Within HSE06, AgRbTe (Pmma, #51) is found to have a calculated bandgap energy of 2.02 eV.

Mg$_5$Dy (P2$_1$/m, #11) was studied in PBE, where its bulk modulus B$_0$ equals 39 GPa.

MnRb$_2$S$_4$ (I4$_1$/amd, #141) was studied in r²SCAN, where its calculated direct gap E$_g$^dir equals 0.89 eV.

Pb2NiTeO6 (C2/m) was studied in r²SCAN, where its maximum local magnetic moment equals 1.66 Bohr magnetons, its μ_0M_s equals 0.00 T and its E(lowest non-FM order) − E(FM) equals -31.9 meV per magnetic atom.